Simulation summary

Compound; Space group; Functional; Computed E_gap [eV]
B2 CoGa; Pm-3m; DFT (PBEsol); 0.00